According to r²SCAN, monoclinic Fe3KCl8 (space group C2/m, #12) has a magnon stiffness of 112 meV Å² and an exchange stiffness constant of 0.72 pJ/m.

According to r²SCAN, tetragonal Ga2Rh2CoMnTi2 (space group P-4m2, #115) has a magnon stiffness of 1690 meV Å² and an exchange stiffness constant of 10 pJ/m.

According to r²SCAN, Sr2RhHfO6 (space group C2/m) has a magnon stiffness of 672 meV Å² and an exchange stiffness constant of 2.1 pJ/m.

According to r²SCAN, Sr2CaNbO6 (space group C2/m) has a magnon stiffness of 662 meV Å² and an exchange stiffness constant of 1.8 pJ/m.

At the r²SCAN level, trigonal Pt2SrBa3O9 (space group P-3m1, #164) shows a magnon stiffness of 460 meV Å² and an exchange stiffness constant of 1.7 pJ/m.

According to r²SCAN, Ba3Fe2HfO9 (space group P-3m1) has a magnon stiffness of 205 meV Å² and an exchange stiffness constant of 3.3 pJ/m.

According to r²SCAN, hexagonal ZnCo3YB (space group P6/mmm, #191) has a magnon stiffness of 581 meV Å² and an exchange stiffness constant of 6.9 pJ/m.

At the r²SCAN level, tetragonal RhMnSr2O6 (space group I4/m, #87) shows a magnon stiffness of 309 meV Å² and an exchange stiffness constant of 4.4 pJ/m.

At the r²SCAN level, cubic Ti2CuS4 shows a magnon stiffness of 599 meV Å² and an exchange stiffness constant of 1.5 pJ/m.

According to r²SCAN, V4MnRu3 (space group P4/mmm) has a magnon stiffness of 3810 meV Å² and an exchange stiffness constant of 27 pJ/m.

At the r²SCAN level, trigonal Rh2YBa3O9 (space group P-3m1, #164) shows a magnon stiffness of 408 meV Å² and an exchange stiffness constant of 2.4 pJ/m.

At the r²SCAN level, 9R-barium rhodate shows a magnon stiffness of 300 meV Å² and an exchange stiffness constant of 1.7 pJ/m.

According to r²SCAN, monoclinic CsCrP2O8 (space group C2/m, #12) has a magnon stiffness of 265 meV Å² and an exchange stiffness constant of 0.59 pJ/m.

According to r²SCAN, cubic HgNaCs2F6 (space group Fm-3m, #225) has a magnon stiffness of 386 meV Å² and an exchange stiffness constant of 0.86 pJ/m.

At the r²SCAN level, cubic Rh2CuO4 (space group Fd-3m, #227) shows a magnon stiffness of 722 meV Å² and an exchange stiffness constant of 3.7 pJ/m.

At the r²SCAN level, Ba2LaHfO6 (space group C2/m) shows a magnon stiffness of 1620 meV Å² and an exchange stiffness constant of 3.9 pJ/m.

At the r²SCAN level, cubic RhYBa2O6 (space group Fm-3m, #225) shows a magnon stiffness of 423 meV Å² and an exchange stiffness constant of 2.3 pJ/m.

According to r²SCAN, Ca2ScIrO6 (space group C2/m) has a magnon stiffness of 274 meV Å² and an exchange stiffness constant of 1.8 pJ/m.

At the r²SCAN level, V3Cr3Mn2 (space group Pmmm) (remark: may be wrong, to judge by measurements) shows a magnon stiffness of 17800 meV Å² and an exchange stiffness constant of 53 pJ/m.

At the r²SCAN level, trigonal ZrFe2Sr3O9 (space group P-3m1, #164) shows a magnon stiffness of 166 meV Å² and an exchange stiffness constant of 2.9 pJ/m.

According to r²SCAN, PbBiOsO6 (space group P-31c) has a magnon stiffness of 1100 meV Å² and an exchange stiffness constant of 3.3 pJ/m.

At the r²SCAN level, TlReBr6 (space group C2/c) shows a magnon stiffness of 589 meV Å² and an exchange stiffness constant of 2.0 pJ/m.

According to r²SCAN, Sr3TaO6 (space group C2/m) has a magnon stiffness of 587 meV Å² and an exchange stiffness constant of 1.5 pJ/m.

According to r²SCAN, trigonal Ti2ScBa3O9 (space group P-3m1, #164) has a magnon stiffness of 653 meV Å² and an exchange stiffness constant of 1.3 pJ/m.

According to r²SCAN, tetragonal Zn2NiNb (space group I4/mmm, #139) has a magnon stiffness of 555 meV Å² and an exchange stiffness constant of 2.7 pJ/m.

According to r²SCAN, trigonal RuPtSrO6 (space group P312, #149) has a magnon stiffness of 191 meV Å² and an exchange stiffness constant of 1.2 pJ/m.

At the r²SCAN level, rhombohedral Rh2Ni7Y3 (space group R-3m, #166) shows a magnon stiffness of 756 meV Å² and an exchange stiffness constant of 4.9 pJ/m.

According to r²SCAN, hexagonal Sn2PtSc6 (space group P-62m, #189) has a magnon stiffness of 812 meV Å² and an exchange stiffness constant of 5.6 pJ/m.

According to r²SCAN, hexagonal ScYGe (space group P-62m, #189) has a magnon stiffness of 757 meV Å² and an exchange stiffness constant of 8.7 pJ/m.

At the r²SCAN level, rhombohedral AlBaF6 (space group R-3m, #166) shows a magnon stiffness of 312 meV Å² and an exchange stiffness constant of 1.2 pJ/m.

According to r²SCAN, tetragonal AlSr2O4 (space group I4/mmm, #139) has a magnon stiffness of 738 meV Å² and an exchange stiffness constant of 3.3 pJ/m.

At the r²SCAN level, orthorhombic AlAuZr (space group Pnma, #62) shows a magnon stiffness of 554 meV Å² and an exchange stiffness constant of 2.1 pJ/m.